First-principles data

When Rh on Ga's site in wurtzite GaN (P63mc) (charge 0, spin 1, about C3v symmetry, nucleus: Rh with 4 N at 1.99 to 2.07 Å, part of the defect and with the most spin) is calculated with DD-PBE0 on HSE06 geometries (remark: transition-metal guests' couplings missed their lab check; the orbital term is left out, and may be large), the isotropic ¹⁰³Rh hyperfine coupling a is 39.6 MHz and the axial ¹⁰³Rh hyperfine coupling b (A∥ = a + 2b) is 16.2 MHz. We ran DD-PBE0 on HSE06 geometries on the point defect Rh_Hf in HfZrO4 (#7) (polar orthorhombic phase, Hf and Zr in alternate (001) planes, charge -2, spin 1/2, about C1 symmetry, nucleus: Rh with 5 O at 2.08 to 2.26 Å, part of the defect and with the most spin) (remark: transition-metal guests' couplings missed their lab check; the orbital term is left out, and may be large) and found that its isotropic ¹⁰³Rh hyperfine coupling a is 4.45 MHz and its axial ¹⁰³Rh hyperfine coupling b (A∥ = a + 2b) is -23.4 MHz.